First-principles data

Within DFT (r2SCAN), BaGd (space group Pm-3m) (+2% biaxial strain in the (001) plane, other dimensions held) is found to have a mean Fermi velocity of 3.894 10⁵ m/s and a largest spin moment on one atom of 7.033 μB.
Within DFT (PBE), L10 NiPt (space group P4/mmm, tetragonal) is found to have an energy of formation of -0.10 eV per atom. Experiment gives Pt0.5Ni0.5 (alloy, Fm-3m) a formation enthalpy of -9.264 kJ/mol (298 K, solid solution, from solid Pt and Ni).
Hg₂Zn₂TeSe₃ (space group Fmm2, orthorhombic) was studied in PET-OMat-S (machine-learned potential) (remark: without LO-TO splitting), where its top optical phonon equals 189 cm⁻¹.
Within r2SCAN+D3(BJ), Zn₂AsI (space group R3m, rhombohedral) (-1% equibiaxial strain in (0001)) is found to have a calculated band gap of 0.83 eV.
Within DFT (PBE), Sr₂HfRuO₆ (space group P4/mcc, tetragonal) is found to have a net moment of 0.20 μB per atom.
KRu₂S₆ (space group Fd3̄m, cubic) was studied in MACE-MPA-0 (machine-learned potential), where its bulk modulus equals 44 GPa.
Ga₄B₃P₇ (space group Cm, monoclinic) (+3% strain along [001], no Poisson relaxation) was studied in HSE06@PBE, where its calculated smallest direct gap equals 1.473 eV.
Sr₃HfTiO₇ (space group I4mm, tetragonal) was studied in SevenNet-l3i5+D3(BJ) (machine-learned potential), where its energy of formation equals -3.26 eV per atom.
ThCo₂ (space group Fd3̄m, cubic) was studied in DFT (PBEsol), where its density of states within about 0.2 eV of the Fermi level equals 1.177 states/eV per atom, its shear modulus (Hill average) equals 42.92 GPa, its Young's modulus (Hill average) equals 118.4 GPa, its elastic constant C11 equals 205.2 GPa, its elastic constant C12 equals 142.7 GPa and its elastic constant C44 equals 53.09 GPa.
Within PET-OMAD-S+D3(BJ) (machine-learned potential), In₂SeS (space group R3m, rhombohedral) (-0.75% equibiaxial strain in (0001)) is found to have a lowest optical phonon at the zone centre (negative if imaginary) of 24.96 cm⁻¹.
TiReS2Se2 (space group P-6m2) was studied in DFT (r2SCAN) (remark: doubtful: it includes the strain energy of another functional's geometry), where its energy of formation equals -0.73 eV per atom.
Within PET-OMAD-S (machine-learned potential), AuCu₉Ga₂ (space group P3m1, trigonal) (-0.8% equibiaxial strain in (0001)) is found to have a volume of 12.5 Å³ per atom.
Within GLLB-SC, Mg₃ZnS₃Se (space group Pmm2, orthorhombic) (-2% equibiaxial strain in (001)) (remark: doubtful) is found to have a hole mass (harmonic mean over directions) of 0.938 m_e.
CdZnSe₂ (space group R3m, rhombohedral) was studied in DFT (r2SCAN), where its lowest optical phonon at the zone centre (negative if imaginary) equals 28.49 cm⁻¹.
Within GFN1-xTB (tight binding), Ga₄P₂AsSb (space group R3m, rhombohedral) (constrained to the In₄P₂AsSb lattice) is found to have a shear modulus (Hill average) of 20.80 GPa, a Young's modulus (Hill average) of 49.74 GPa, an elastic constant C11 of 53.56 GPa, an elastic constant C12 of 18.94 GPa, an elastic constant C13 of 8.38 GPa and an elastic constant C33 of 66.50 GPa.
SiSn (space group F4̄3m, cubic) was studied in DFT (PBEsol), where its calculated smallest direct gap equals 0.652 eV.